At the PBEsol level, the band of the Ge-B stretch of BH2 bonded to two Ge (mixed with the skeletal bend at GeH bonded to B, Ge and two Si; the higher in wavenumber of 2 such; one mode per cell) at the reacting site after the step BH3(g) + H* → BH2* + H2(g) (at a surface Ge atom next to Ge) on Si(001)-(2×1) surface covered with adsorbed hydrogen (slab model with a cell area of 2.4 nm²) (remark: not checked against measurements; the product may have lower forms) shows an IR band intensity per simulation cell (electric field along the surface normal) of 0.4 km/mol.